We ran DFT-r2SCAN on a vacancy on the O sublattice in B1 MgO (q = 0) (remark: such values missed their lab check) and found that its initial-state O 1s binding-energy shift from the perfect crystal (mean over 12 atoms 3.0 Å from the defect's centre) is 0.02 eV.
When the Rb–Tc pair (neutral atoms, isolated) (lowest-energy state found, with respect to the isolated atoms) is calculated with scalar-relativistic PBE0 (remark: not checked against measurements), the interaction energy (0.3 Å apart) is 9767.3 eV, the interaction energy (0.4 Å apart) is 4632.5 eV, the interaction energy (0.45 Å apart) is 3317.9 eV, the interaction energy (0.5 Å apart) is 2365.3 eV, the interaction energy (0.6 Å apart) is 1298.7 eV and the interaction energy (0.7 Å apart) is 777.4 eV.
We ran ωB97M-V//ωB97X-D3(BJ) on the WHCl3⁻ + Cl dissociation channel of electron attachment to an isolated WHCl4 molecule (remark: not checked against measurements) and found that its thermochemical threshold energy at 0 K is 0.87 eV.
When the gas-phase reaction HfMe → Hf + Me is calculated with r2SCAN-D4//PBE0-D3(BJ) (remark: not checked against measurements; spin-orbit coupling is treated only roughly), the bond dissociation enthalpy at 298 K is 259.1 kJ/mol.
When the wet-etch step in which aqueous HF2⁻ breaks the Hf-O bond of the HfO2 cluster model Hf(OH)3-OHf(OH)3 (2 additional explicit water molecules, 1 M etchant, pathway in which the metal first binds the incoming group) is calculated with PBE0-D3(BJ)/SMD//B3LYP-D4 (remark: this method missed its lab check; includes the metal's uptake of water; the metal may hold too few waters; forms with a further bridge, which can be much lower, were left out), the Gibbs energy of the reactant complex relative to the separated reactants (25 °C) is -26.2 kJ/mol, the Gibbs energy of the first transition state relative to the separated reactants (Hf-F forms, 25 °C) is -10.1 kJ/mol, the Gibbs energy of the first intermediate relative to the separated reactants (with the bond whole and a new group other than water on the metal, 25 °C) is -82.0 kJ/mol, the Gibbs energy of the second transition state relative to the separated reactants (H transfer, 25 °C) is -66.2 kJ/mol, the Gibbs energy of the second intermediate relative to the separated reactants (with the bond whole and a new group other than water on the metal, 25 °C) is -87.5 kJ/mol and the Gibbs energy of the third transition state relative to the separated reactants (Hf-F forms, 25 °C) is -66.4 kJ/mol.
When the band of the symmetric C-H stretch of CH3 bonded to Si (3 modes per cell) at the reacting site after the step N-H* + SiMe3Cl → N-SiMe3* + HCl on β-Si3N4(0001) with 6.0 NH2 and 6.0 NH per nm² (1.5 nm² cell) is calculated with r2SCAN+rVV10 (remark: such values missed their lab check in r2SCAN+rVV10; the product may have lower forms), the harmonic wavenumber (intensity-weighted mean) is 3004 cm-1, the anharmonic wavenumber (Morse estimate) is 2876 cm-1 and the harmonic wavenumber with D in place of H is 2158 cm-1.
When TDMAH adsorbed on clean Al(111) (coverage 0.91 × 10¹⁴ cm⁻², molecular state) is calculated with rev-vdW-DF2, the shortest bond from adsorbate N to surface Al is 1.99 Å.
When the Na–Ar pair (neutral atoms, isolated) (lowest-energy state found, with respect to the isolated atoms) is calculated with scalar-relativistic PBE0 (remark: not checked against measurements), the interaction energy (2.6 Å apart) is 0.249 eV, the interaction energy (2.8 Å apart) is 0.157 eV, the interaction energy (3 Å apart) is 0.103 eV and the interaction energy (3.25 Å apart) is 0.063 eV.
We ran rev-vdW-DF2 on SiF3I(ads) on CoSi(100) with Co/Si termination and found that its zero-point energy change on adsorption is 0.01 eV, its net Bader charge on the adsorbate is 0.03 e, its work function change on adsorption (one adsorbate per 1.17 nm²) is -0.22 eV and its highest harmonic wavenumber of the adsorbate is 946 cm-1.
We ran RPBE//rev-vdW-DF2 on the reaction BH3* + I* → BH2* + HI* on the Mo(321) surface and found that its activation barrier from the separately adsorbed reactants is 2.55 eV.
We ran ωB97M-V//r2SCAN+rVV10 on W(NtBu)2(NMe2)2 adsorbed on Si0.5Ge0.5(100)-(2×1), with one H on each dimer atom (coverage 0.41 × 10¹⁴ cm⁻², molecular state) (remark: not checked against measurements; one random arrangement of the alloy) and found that its adsorption energy (negative if bound) is -0.88 eV.
When thiophene adsorbed on Ru(0001), with a full layer of H in fcc hollows (coverage 0.99 per nm², intact) is calculated with r2SCAN+rVV10, the net Bader charge on the adsorbate is 0.04 e and the work function change on adsorption is -0.25 eV.